Simulation summary

## BeP2 (beryllium phosphide) [P2_1/c]
r2SCAN results
computed band-gap energy: 1.2 eV